Relaxed structures from a DFT study of the reaction O-H* + O-Sn(iPr)(NMe2)2* → (O)2Sn(iPr)(NMe2)* + HNMe2 (later ligand exchange; following O-H* + Sn(iPr)(NMe2)3 → O-Sn(iPr)(NMe2)2* + HNMe2; the grafted Sn is bonded to one O of the surface) on hydroxylated rutile SnO2(110), with 4.7 terminal OH and 4.7 bridging OH per nm²

They can include metastable forms and reference structures, such as a clean host or a free molecule. Learned potentials proposed many of the starting structures, and made any amorphous part.

A slab (C7H42N2O108Sn49), relaxed in r2SCAN+rVV10 with the first 90 atoms held:
208
Lattice="11.7086 0 0 4.0184 10.9974 0 0 0 32.5" pbc="T T F"
H 0.828 0.143 6.004
H 3.453 1.976 6.006
H 6.062 3.806 6
H 8.692 5.643 6.003
H 11.317 7.475 6.007
H 13.927 9.304 6.001
O 2.922 1.295 6.444
O 5.537 3.125 6.444
O 8.164 4.962 6.444
O 10.786 6.794 6.445
O 13.402 8.622 6.445
O 4.319 10.459 6.444
H 6.565 1.755 6.693
H 9.187 3.588 6.692
H 11.807 5.422 6.694
H 2.718 7.256 6.695
H 5.341 9.089 6.694
H 7.963 10.921 6.693
O 7.095 1.01 7.107
O 9.716 2.843 7.107
O 12.337 4.676 7.109
O 3.249 6.51 7.108
O 5.871 8.343 7.108
O 8.492 10.176 7.108
O 9.669 0.12 8.24
O 12.29 1.953 8.241
O 3.202 3.786 8.242
O 5.824 5.619 8.24
O 8.445 7.452 8.241
O 11.066 9.284 8.242
Sn 2.659 1.777 8.392
Sn 5.279 3.61 8.392
Sn 7.901 5.443 8.391
Sn 10.522 7.275 8.392
Sn 13.143 9.109 8.392
Sn 4.056 10.942 8.392
Sn 8.5 1.793 8.464
Sn 11.122 3.626 8.466
Sn 2.034 5.459 8.466
Sn 4.655 7.292 8.465
Sn 7.277 9.125 8.466
Sn 9.898 10.958 8.466
O 4.719 1.633 8.638
O 7.339 3.466 8.635
O 9.961 5.299 8.638
O 12.582 7.132 8.639
O 3.494 8.965 8.635
O 6.116 10.798 8.637
O 7.262 0.776 9.745
O 9.883 2.609 9.745
O 12.504 4.442 9.746
O 3.417 6.274 9.745
O 6.038 8.107 9.745
O 8.659 9.94 9.746
O 11.658 0.071 10.449
O 2.571 1.904 10.45
O 5.192 3.738 10.449
O 7.813 5.571 10.449
O 10.434 7.403 10.45
O 13.055 9.236 10.45
Sn 1.314 0.911 11.747
O 5.114 1.058 11.712
Sn 3.936 2.744 11.747
O 7.735 2.891 11.712
Sn 6.556 4.577 11.747
O 10.356 4.724 11.713
Sn 9.178 6.41 11.747
O 12.977 6.557 11.713
Sn 11.799 8.243 11.747
O 3.89 8.39 11.713
Sn 14.42 10.076 11.748
O 6.511 10.223 11.714
Sn 7.173 0.905 11.802
Sn 9.794 2.737 11.802
Sn 12.415 4.57 11.802
Sn 3.328 6.403 11.802
Sn 5.949 8.236 11.802
Sn 8.57 10.069 11.803
O 9.226 0.759 11.857
O 11.847 2.592 11.857
O 2.76 4.425 11.858
O 5.381 6.258 11.858
O 8.002 8.091 11.858
O 10.623 9.924 11.857
O 2.657 1.782 13.054
O 5.278 3.615 13.054
O 7.899 5.448 13.054
O 10.52 7.281 13.055
O 13.141 9.114 13.055
O 4.054 10.947 13.054
O 9.742 2.81 13.85
O 12.363 4.644 13.85
O 3.276 6.477 13.849
O 5.899 8.309 13.849
O 7.121 0.976 13.851
O 8.522 10.142 13.852
O 9.642 0.166 15.046
O 12.262 1.999 15.045
O 3.174 3.832 15.044
O 5.795 5.665 15.045
O 8.417 7.496 15.047
O 11.039 9.329 15.049
Sn 11.695 0.021 15.1
Sn 2.607 1.854 15.1
Sn 5.227 3.686 15.099
Sn 7.848 5.518 15.097
Sn 10.47 7.352 15.097
Sn 13.092 9.186 15.097
Sn 5.845 0.014 15.163
O 4.665 1.7 15.194
Sn 8.464 1.846 15.157
O 7.286 3.532 15.195
Sn 11.086 3.679 15.155
O 9.908 5.365 15.196
Sn 13.707 5.512 15.154
O 12.529 7.199 15.197
Sn 4.621 7.346 15.154
O 3.443 9.032 15.194
Sn 7.243 9.179 15.156
O 6.063 10.864 15.196
O 7.216 0.846 16.459
O 9.833 2.683 16.456
O 12.452 4.519 16.457
O 3.364 6.35 16.454
O 5.987 8.181 16.454
O 8.609 10.007 16.46
O 11.603 0.154 17.159
O 2.513 1.988 17.157
O 5.131 3.823 17.155
O 7.758 5.648 17.155
O 10.381 7.479 17.156
O 13.006 9.313 17.155
O 5.067 1.129 18.232
O 7.682 2.957 18.259
O 10.305 4.788 18.271
O 12.929 6.621 18.282
O 3.834 8.456 18.264
O 6.454 10.285 18.262
Sn 1.281 0.964 18.438
Sn 3.903 2.793 18.437
Sn 6.519 4.628 18.432
Sn 9.141 6.459 18.427
Sn 11.768 8.295 18.425
Sn 14.384 10.133 18.434
Sn 7.113 0.982 18.521
Sn 9.74 2.81 18.509
Sn 12.365 4.642 18.513
Sn 3.281 6.475 18.506
Sn 5.896 8.316 18.509
Sn 8.516 10.146 18.518
O 9.193 0.803 18.676
O 11.818 2.637 18.678
O 2.732 4.47 18.677
O 5.357 6.306 18.666
O 7.97 8.128 18.688
O 10.602 9.966 18.673
O 2.698 1.727 19.791
O 5.306 3.582 19.795
O 7.934 5.399 19.792
O 10.55 7.245 19.794
O 13.172 9.075 19.796
O 4.08 10.913 19.798
H 3.243 0.967 20.181
H 5.847 2.833 20.202
H 8.469 4.645 20.193
H 11.084 6.491 20.194
H 13.705 8.331 20.204
H 4.609 10.162 20.204
O 8.259 10.646 20.422
O 6.864 1.517 20.464
O 9.461 3.292 20.462
O 12.088 5.13 20.465
O 3.048 6.972 20.464
O 5.571 8.762 20.47
H 4.935 8.111 20.808
H 8.888 2.624 20.87
H 11.547 4.451 20.894
H 2.542 6.286 20.922
H 6.357 0.868 20.981
H 7.664 7.25 21.343
H 10.934 9.547 21.264
Sn 8.07 9.736 22.186
H 9.99 7.2 22.257
C 11.104 9.838 22.302
H 11.917 10.575 22.302
H 2.571 1.916 22.395
C 7.842 7.581 22.365
H 0.829 0.165 22.484
H 5.704 7.549 22.822
H 11.47 8.953 22.849
H 9.031 5.884 22.939
C 9.135 6.974 22.894
N 9.898 10.398 22.882
H 4.188 1.553 23.024
C 3.121 1.386 23.188
C 6.65 7.202 23.236
N 6.838 10.963 23.223
H 6.595 6.11 23.31
H 5.199 9.65 23.341
C 5.414 10.719 23.319
H 9.366 7.322 23.904
H 2.849 1.854 24.145
H 1.001 0.16 24.246
H 6.742 7.593 24.253
C 10.069 10.717 24.283
H 6.816 0.497 24.409
H 5.117 0.086 24.713
H 10.398 9.846 24.876

A slab (C7H42N2O108Sn49), relaxed in r2SCAN+rVV10 with the first 90 atoms held:
208
Lattice="11.7086 0 0 4.0184 10.9974 0 0 0 32.5" pbc="T T F"
H 0.828 0.143 6.004
H 3.453 1.976 6.006
H 6.062 3.806 6
H 8.692 5.643 6.003
H 11.317 7.475 6.007
H 13.927 9.304 6.001
O 2.922 1.295 6.444
O 5.537 3.125 6.444
O 8.164 4.962 6.444
O 10.786 6.794 6.445
O 13.402 8.622 6.445
O 4.319 10.459 6.444
H 6.565 1.755 6.693
H 9.187 3.588 6.692
H 11.807 5.422 6.694
H 2.718 7.256 6.695
H 5.341 9.089 6.694
H 7.963 10.921 6.693
O 7.095 1.01 7.107
O 9.716 2.843 7.107
O 12.337 4.676 7.109
O 3.249 6.51 7.108
O 5.871 8.343 7.108
O 8.492 10.176 7.108
O 9.669 0.12 8.24
O 12.29 1.953 8.241
O 3.202 3.786 8.242
O 5.824 5.619 8.24
O 8.445 7.452 8.241
O 11.066 9.284 8.242
Sn 2.659 1.777 8.392
Sn 5.279 3.61 8.392
Sn 7.901 5.443 8.391
Sn 10.522 7.275 8.392
Sn 13.143 9.109 8.392
Sn 4.056 10.942 8.392
Sn 8.5 1.793 8.464
Sn 11.122 3.626 8.466
Sn 2.034 5.459 8.466
Sn 4.655 7.292 8.465
Sn 7.277 9.125 8.466
Sn 9.898 10.958 8.466
O 4.719 1.633 8.638
O 7.339 3.466 8.635
O 9.961 5.299 8.638
O 12.582 7.132 8.639
O 3.494 8.965 8.635
O 6.116 10.798 8.637
O 7.262 0.776 9.745
O 9.883 2.609 9.745
O 12.504 4.442 9.746
O 3.417 6.274 9.745
O 6.038 8.107 9.745
O 8.659 9.94 9.746
O 11.658 0.071 10.449
O 2.571 1.904 10.45
O 5.192 3.738 10.449
O 7.813 5.571 10.449
O 10.434 7.403 10.45
O 13.055 9.236 10.45
Sn 1.314 0.911 11.747
O 5.114 1.058 11.712
Sn 3.936 2.744 11.747
O 7.735 2.891 11.712
Sn 6.556 4.577 11.747
O 10.356 4.724 11.713
Sn 9.178 6.41 11.747
O 12.977 6.557 11.713
Sn 11.799 8.243 11.747
O 3.89 8.39 11.713
Sn 14.42 10.076 11.748
O 6.511 10.223 11.714
Sn 7.173 0.905 11.802
Sn 9.794 2.737 11.802
Sn 12.415 4.57 11.802
Sn 3.328 6.403 11.802
Sn 5.949 8.236 11.802
Sn 8.57 10.069 11.803
O 9.226 0.759 11.857
O 11.847 2.592 11.857
O 2.76 4.425 11.858
O 5.381 6.258 11.858
O 8.002 8.091 11.858
O 10.623 9.924 11.857
O 2.657 1.782 13.054
O 5.278 3.615 13.054
O 7.899 5.448 13.054
O 10.52 7.281 13.055
O 13.141 9.114 13.055
O 4.054 10.947 13.054
O 5.898 8.309 13.849
O 7.121 0.975 13.851
O 9.743 2.81 13.851
O 12.364 4.644 13.852
O 3.275 6.476 13.851
O 8.521 10.142 13.852
O 9.641 0.165 15.048
O 12.262 1.999 15.049
O 3.175 3.833 15.046
O 5.795 5.664 15.045
O 8.418 7.497 15.049
Sn 11.694 0.021 15.099
Sn 2.607 1.854 15.098
Sn 5.228 3.685 15.098
Sn 7.848 5.518 15.095
Sn 10.471 7.352 15.097
Sn 13.092 9.185 15.1
O 11.04 9.329 15.051
Sn 5.844 0.013 15.162
O 4.665 1.699 15.196
Sn 8.464 1.845 15.155
O 7.286 3.532 15.196
Sn 11.087 3.68 15.156
O 9.908 5.366 15.198
Sn 13.708 5.513 15.157
O 12.53 7.198 15.2
Sn 4.62 7.344 15.151
O 3.443 9.031 15.198
Sn 7.242 9.179 15.154
O 6.063 10.865 15.197
O 7.214 0.848 16.461
O 9.832 2.682 16.456
O 12.452 4.521 16.46
O 3.364 6.355 16.461
O 5.986 8.178 16.452
O 8.609 10.006 16.46
O 11.598 0.152 17.16
O 2.515 1.991 17.157
O 5.133 3.821 17.157
O 7.756 5.646 17.152
O 10.385 7.479 17.159
O 13.008 9.31 17.163
O 5.06 1.124 18.247
O 6.449 10.284 18.248
O 7.683 2.954 18.269
O 10.307 4.786 18.269
O 12.93 6.624 18.293
O 3.841 8.46 18.291
Sn 1.281 0.966 18.43
Sn 3.903 2.795 18.439
Sn 6.52 4.627 18.431
Sn 9.144 6.455 18.421
Sn 11.766 8.295 18.436
Sn 14.382 10.134 18.441
Sn 7.112 0.98 18.519
Sn 9.743 2.808 18.508
Sn 12.367 4.643 18.516
Sn 3.282 6.477 18.516
Sn 5.9 8.316 18.501
Sn 8.511 10.142 18.517
O 9.191 0.804 18.685
O 11.819 2.637 18.674
O 2.734 4.471 18.682
O 5.361 6.309 18.679
O 7.97 8.122 18.687
O 10.598 9.964 18.678
O 2.696 1.726 19.792
O 5.307 3.585 19.797
O 7.943 5.392 19.783
O 10.544 7.242 19.802
O 13.169 9.08 19.807
O 4.08 10.927 19.802
H 3.227 0.965 20.188
H 5.845 2.833 20.202
H 8.474 4.638 20.186
H 11.079 6.491 20.205
H 13.702 8.337 20.216
H 4.62 10.188 20.208
O 8.225 10.586 20.433
O 6.828 1.489 20.465
O 9.476 3.292 20.464
O 12.085 5.12 20.468
O 3.054 6.973 20.473
O 5.631 8.797 20.475
H 6.258 0.844 20.914
H 8.93 2.615 20.889
H 11.54 4.439 20.887
H 2.55 6.287 20.932
H 5.002 8.165 20.859
H 10.78 9.587 21.363
H 6.212 6.579 21.451
H 8.644 7.018 21.602
Sn 7.859 9.518 22.083
H 1.92 1.457 22.35
C 6.708 6.574 22.418
C 8.009 7.362 22.421
C 10.867 9.853 22.418
H 11.619 10.65 22.495
H 4.455 10.46 22.567
H 6.931 5.527 22.653
H 3.588 1.339 22.938
H 11.282 8.979 22.953
N 9.593 10.28 22.95
C 2.562 1.013 23.126
H 6.009 6.931 23.178
N 6.501 10.562 23.161
H 5.103 9.005 23.347
C 5.145 10.095 23.345
C 8.75 7.196 23.746
H 9.72 7.692 23.751
H 8.919 6.13 23.933
H 2.249 1.432 24.092
H 4.754 10.444 24.311
C 9.662 10.619 24.35
H 6.319 0.475 24.51
H 8.168 7.585 24.586
H 8.674 10.882 24.729
H 10.052 9.789 24.964

A slab (C7H42N2O108Sn49), relaxed in r2SCAN+rVV10 with the first 90 atoms held:
208
Lattice="11.7086 0 0 4.0184 10.9974 0 0 0 32.5" pbc="T T F"
H 0.828 0.143 6.004
H 3.453 1.976 6.006
H 6.062 3.806 6
H 8.692 5.643 6.003
H 11.317 7.475 6.007
H 13.927 9.304 6.001
O 2.922 1.295 6.444
O 5.537 3.125 6.444
O 8.164 4.962 6.444
O 10.786 6.794 6.445
O 13.402 8.622 6.445
O 4.319 10.459 6.444
H 6.565 1.755 6.693
H 9.187 3.588 6.692
H 11.807 5.422 6.694
H 2.718 7.256 6.695
H 5.341 9.089 6.694
H 7.963 10.921 6.693
O 7.095 1.01 7.107
O 9.716 2.843 7.107
O 12.337 4.676 7.109
O 3.249 6.51 7.108
O 5.871 8.343 7.108
O 8.492 10.176 7.108
O 9.669 0.12 8.24
O 12.29 1.953 8.241
O 3.202 3.786 8.242
O 5.824 5.619 8.24
O 8.445 7.452 8.241
O 11.066 9.284 8.242
Sn 2.659 1.777 8.392
Sn 5.279 3.61 8.392
Sn 7.901 5.443 8.391
Sn 10.522 7.275 8.392
Sn 13.143 9.109 8.392
Sn 4.056 10.942 8.392
Sn 8.5 1.793 8.464
Sn 11.122 3.626 8.466
Sn 2.034 5.459 8.466
Sn 4.655 7.292 8.465
Sn 7.277 9.125 8.466
Sn 9.898 10.958 8.466
O 4.719 1.633 8.638
O 7.339 3.466 8.635
O 9.961 5.299 8.638
O 12.582 7.132 8.639
O 3.494 8.965 8.635
O 6.116 10.798 8.637
O 7.262 0.776 9.745
O 9.883 2.609 9.745
O 12.504 4.442 9.746
O 3.417 6.274 9.745
O 6.038 8.107 9.745
O 8.659 9.94 9.746
O 11.658 0.071 10.449
O 2.571 1.904 10.45
O 5.192 3.738 10.449
O 7.813 5.571 10.449
O 10.434 7.403 10.45
O 13.055 9.236 10.45
Sn 1.314 0.911 11.747
O 5.114 1.058 11.712
Sn 3.936 2.744 11.747
O 7.735 2.891 11.712
Sn 6.556 4.577 11.747
O 10.356 4.724 11.713
Sn 9.178 6.41 11.747
O 12.977 6.557 11.713
Sn 11.799 8.243 11.747
O 3.89 8.39 11.713
Sn 14.42 10.076 11.748
O 6.511 10.223 11.714
Sn 7.173 0.905 11.802
Sn 9.794 2.737 11.802
Sn 12.415 4.57 11.802
Sn 3.328 6.403 11.802
Sn 5.949 8.236 11.802
Sn 8.57 10.069 11.803
O 9.226 0.759 11.857
O 11.847 2.592 11.857
O 2.76 4.425 11.858
O 5.381 6.258 11.858
O 8.002 8.091 11.858
O 10.623 9.924 11.857
O 2.657 1.782 13.054
O 5.278 3.615 13.054
O 7.899 5.448 13.054
O 10.52 7.281 13.055
O 13.141 9.114 13.055
O 4.054 10.947 13.054
O 5.899 8.309 13.849
O 7.121 0.975 13.851
O 9.743 2.81 13.851
O 12.364 4.644 13.851
O 3.275 6.476 13.851
O 8.521 10.142 13.852
O 9.641 0.165 15.047
O 12.262 1.999 15.048
O 3.175 3.833 15.045
O 5.795 5.663 15.044
O 8.418 7.496 15.048
Sn 11.694 0.021 15.099
Sn 2.607 1.854 15.099
Sn 5.227 3.685 15.099
Sn 7.848 5.518 15.096
Sn 10.471 7.352 15.097
Sn 13.093 9.185 15.099
O 11.04 9.329 15.05
Sn 5.845 0.013 15.161
O 4.665 1.699 15.195
Sn 8.464 1.845 15.156
O 7.286 3.531 15.196
Sn 11.087 3.68 15.156
O 9.908 5.365 15.198
Sn 13.708 5.512 15.157
O 12.53 7.198 15.199
Sn 4.62 7.344 15.152
O 3.443 9.031 15.197
Sn 7.242 9.179 15.154
O 6.063 10.865 15.196
O 7.214 0.847 16.46
O 9.832 2.682 16.456
O 12.452 4.521 16.459
O 3.365 6.354 16.46
O 5.987 8.177 16.452
O 8.61 10.006 16.459
O 11.598 0.153 17.159
O 2.515 1.991 17.157
O 5.133 3.821 17.158
O 7.756 5.646 17.152
O 10.385 7.479 17.158
O 13.008 9.31 17.162
O 5.062 1.124 18.247
O 6.449 10.284 18.244
O 7.682 2.954 18.267
O 10.307 4.786 18.269
O 12.93 6.623 18.29
O 3.84 8.459 18.288
Sn 1.281 0.966 18.43
Sn 3.903 2.794 18.44
Sn 6.521 4.626 18.431
Sn 9.144 6.455 18.422
Sn 11.766 8.295 18.434
Sn 14.383 10.134 18.44
Sn 7.112 0.98 18.52
Sn 9.742 2.808 18.508
Sn 12.367 4.643 18.515
Sn 3.282 6.476 18.515
Sn 5.899 8.317 18.501
Sn 8.511 10.142 18.515
O 9.191 0.803 18.683
O 11.819 2.637 18.674
O 2.734 4.47 18.682
O 5.361 6.309 18.68
O 7.97 8.122 18.686
O 10.598 9.964 18.677
O 2.696 1.724 19.792
O 5.307 3.584 19.798
O 7.943 5.392 19.784
O 10.545 7.243 19.801
O 13.169 9.079 19.805
O 4.081 10.925 19.8
H 3.228 0.962 20.187
H 5.846 2.833 20.204
H 8.475 4.636 20.186
H 11.08 6.491 20.204
H 13.702 8.335 20.214
H 4.621 10.185 20.206
O 8.22 10.589 20.429
O 6.836 1.495 20.466
O 9.471 3.291 20.462
O 12.086 5.123 20.467
O 3.051 6.972 20.472
O 5.625 8.802 20.473
H 6.283 0.848 20.934
H 8.918 2.616 20.883
H 11.545 4.441 20.89
H 2.543 6.287 20.929
H 4.999 8.168 20.858
H 10.8 9.564 21.308
H 6.219 6.591 21.45
H 8.65 7.012 21.621
Sn 7.895 9.524 22.087
H 2.011 1.493 22.38
C 6.703 6.593 22.423
C 8.012 7.367 22.432
C 10.908 9.816 22.365
H 11.683 10.591 22.44
H 4.514 10.517 22.581
H 6.912 5.546 22.674
H 11.304 8.923 22.885
N 9.653 10.276 22.916
H 3.68 1.339 22.959
C 2.649 1.032 23.151
H 5.998 6.965 23.17
N 6.561 10.583 23.181
H 5.133 9.051 23.364
C 5.195 10.141 23.361
C 8.741 7.204 23.764
H 9.718 7.686 23.771
H 8.892 6.138 23.964
H 2.347 1.454 24.12
H 4.808 10.498 24.326
C 9.755 10.598 24.318
H 6.438 0.432 24.474
H 8.159 7.611 24.596
H 8.782 10.888 24.718
H 10.13 9.751 24.92

A slab (C7H42N2O108Sn49), relaxed in r2SCAN+rVV10 with the first 90 atoms held:
208
Lattice="11.7086 0 0 4.0184 10.9974 0 0 0 32.5" pbc="T T F"
H 0.828 0.143 6.003
H 3.453 1.976 6.006
H 6.062 3.806 6
H 8.692 5.643 6.003
H 11.317 7.475 6.007
H 13.927 9.304 6.001
O 2.922 1.295 6.444
O 5.537 3.125 6.444
O 8.164 4.962 6.444
O 10.786 6.794 6.445
O 13.402 8.622 6.445
O 4.319 10.459 6.444
H 6.565 1.755 6.693
H 9.187 3.588 6.692
H 11.807 5.422 6.694
H 2.718 7.256 6.695
H 5.341 9.089 6.694
H 7.963 10.921 6.693
O 7.095 1.01 7.107
O 9.716 2.843 7.107
O 12.337 4.676 7.109
O 3.249 6.51 7.108
O 5.871 8.343 7.108
O 8.492 10.176 7.108
O 9.669 0.12 8.24
O 12.29 1.953 8.241
O 3.202 3.786 8.242
O 5.824 5.618 8.24
O 8.445 7.452 8.241
O 11.066 9.284 8.242
Sn 2.659 1.777 8.392
Sn 5.279 3.61 8.392
Sn 7.901 5.443 8.391
Sn 10.522 7.275 8.392
Sn 13.143 9.109 8.392
Sn 4.056 10.942 8.392
Sn 8.5 1.793 8.464
Sn 11.122 3.626 8.466
Sn 2.034 5.459 8.466
Sn 4.655 7.292 8.465
Sn 7.277 9.125 8.466
Sn 9.898 10.958 8.466
O 4.719 1.633 8.638
O 7.339 3.466 8.635
O 9.961 5.299 8.638
O 12.582 7.132 8.638
O 3.494 8.965 8.635
O 6.116 10.798 8.637
O 7.262 0.776 9.745
O 9.883 2.609 9.745
O 12.504 4.442 9.746
O 3.417 6.274 9.746
O 6.038 8.107 9.745
O 8.659 9.94 9.746
O 11.658 0.071 10.449
O 5.192 3.738 10.449
O 7.813 5.57 10.449
O 2.571 1.904 10.45
O 10.434 7.403 10.45
O 13.056 9.236 10.45
Sn 1.314 0.911 11.747
O 5.114 1.058 11.712
Sn 3.936 2.744 11.747
O 7.735 2.891 11.712
Sn 6.556 4.577 11.747
O 10.356 4.724 11.713
Sn 9.178 6.41 11.747
O 12.977 6.557 11.713
Sn 11.799 8.243 11.747
O 3.89 8.39 11.713
Sn 14.42 10.076 11.748
O 6.511 10.223 11.714
Sn 7.173 0.904 11.802
Sn 9.794 2.737 11.802
Sn 12.415 4.57 11.802
Sn 3.328 6.403 11.802
Sn 5.949 8.236 11.802
Sn 8.57 10.069 11.802
O 9.226 0.759 11.857
O 11.847 2.592 11.857
O 2.76 4.425 11.858
O 5.381 6.258 11.858
O 8.002 8.091 11.858
O 10.623 9.924 11.857
O 2.657 1.782 13.054
O 5.278 3.615 13.054
O 7.899 5.448 13.054
O 10.52 7.28 13.054
O 13.141 9.114 13.054
O 4.054 10.947 13.054
O 7.118 0.976 13.848
O 9.741 2.812 13.846
O 12.364 4.646 13.846
O 3.28 6.478 13.849
O 5.9 8.309 13.853
O 8.519 10.139 13.851
O 9.642 0.166 15.038
O 12.261 1.999 15.035
O 3.175 3.832 15.04
O 5.797 5.664 15.042
O 8.417 7.495 15.044
O 11.039 9.33 15.043
Sn 11.695 0.02 15.099
Sn 2.605 1.854 15.098
Sn 5.227 3.687 15.098
Sn 11.086 3.679 15.149
Sn 7.848 5.519 15.098
Sn 10.469 7.353 15.098
Sn 13.092 9.186 15.098
Sn 5.84 0.011 15.162
O 4.665 1.7 15.19
Sn 8.465 1.845 15.15
O 7.287 3.533 15.193
O 9.907 5.365 15.194
Sn 13.71 5.515 15.154
O 12.529 7.199 15.191
Sn 4.623 7.347 15.162
O 3.442 9.031 15.19
Sn 7.242 9.178 15.166
O 6.063 10.865 15.19
O 7.217 0.849 16.45
O 12.451 4.515 16.446
O 9.831 2.684 16.45
O 3.368 6.348 16.457
O 5.989 8.177 16.466
O 8.613 10.003 16.463
O 11.602 0.152 17.151
O 2.505 1.991 17.151
O 5.137 3.824 17.151
O 7.756 5.653 17.159
O 10.376 7.482 17.153
O 13.003 9.318 17.153
O 5.062 1.128 18.216
O 12.918 6.619 18.247
O 6.471 10.294 18.239
O 7.685 2.96 18.268
O 10.304 4.787 18.273
O 3.833 8.45 18.256
Sn 1.281 0.959 18.435
Sn 3.899 2.794 18.424
Sn 6.518 4.629 18.433
Sn 9.144 6.463 18.428
Sn 11.766 8.297 18.426
Sn 14.385 10.129 18.435
Sn 7.115 0.98 18.503
Sn 9.744 2.808 18.506
Sn 12.368 4.641 18.496
Sn 3.274 6.483 18.518
Sn 5.892 8.318 18.533
Sn 8.515 10.152 18.534
O 9.191 0.805 18.671
O 11.82 2.637 18.669
O 2.733 4.469 18.656
O 5.352 6.303 18.689
O 7.974 8.135 18.709
O 10.597 9.965 18.658
O 2.694 1.743 19.787
O 5.31 3.565 19.784
O 7.933 5.408 19.798
O 10.56 7.233 19.787
O 13.17 9.07 19.793
O 4.079 10.905 19.777
H 3.248 0.999 20.193
H 5.847 2.809 20.183
H 8.465 4.655 20.198
H 11.094 6.483 20.188
H 13.696 8.312 20.197
H 4.629 10.123 20.152
O 5.533 8.863 20.413
O 6.806 1.441 20.452
O 9.482 3.287 20.463
O 12.118 5.126 20.455
O 2.916 6.902 20.47
O 8.344 10.752 20.455
H 6.159 0.8 20.794
H 2.285 6.241 20.797
H 8.95 2.604 20.896
H 11.595 4.441 20.895
H 8.043 10.096 21.151
H 5.203 5.662 21.345
H 8.229 7.419 21.378
H 0.576 1.064 21.993
H 9.591 8.314 22.048
C 8.58 7.951 22.264
H 2.224 0.603 22.431
H 6.587 5.513 22.437
C 5.498 5.592 22.391
Sn 5.686 8.639 22.369
N 7.697 9.076 22.566
H 14.43 10.566 22.602
C 1.19 0.609 22.783
H 5.084 4.658 22.786
H 3.893 6.832 23.091
H 8.652 7.231 23.094
N 4.766 10.268 23.125
C 4.979 6.773 23.199
C 15.06 10.216 23.435
H 9.117 10.217 23.61
H 1.142 1.266 23.663
H 14.752 9.196 23.682
C 8.133 9.76 23.778
H 7.433 10.549 24.052
H 14.834 10.848 24.305
H 8.23 9.078 24.636
C 5.366 6.706 24.672
H 6.452 6.691 24.799
H 4.978 5.785 25.119
H 4.974 7.548 25.248
